DFT results

[PET-OMat-S (machine-learned potential)] ScYAl4N6 (Cm): bulk elastic modulus = 167 GPa
[GGA-PBEsol] Mg3ZnSe4 (Cmmm): bulk elastic modulus = 68 GPa
[MACE-MPA-0 (machine-learned potential)] In3Al2As4P (R3m): bulk elastic modulus = 63 GPa
[PET-OMat-S (machine-learned potential)] LaNiAl3 (I4mm): bulk elastic modulus = 82 GPa